Simulation summary

Crystal  Space group  System  Functional  Volume per atom [Å3/atom]
rhombohedral Cr3Mo3Si2  R32, No. 155  uniaxial strain ∥ [0001]: +1.5%  GGA-PBEsol  12.9
trigonal NiCoSbI  P3m1, No. 156  -  rev-vdW-DF2  22.4